Simulation summary

Formula	Space group	System	Functional	Substitution energy E_sub [eV]
TiV7	R-3m	Ta substituting for Ti, 1 in 4	PET-OMAD-S (machine-learned potential)	-0.05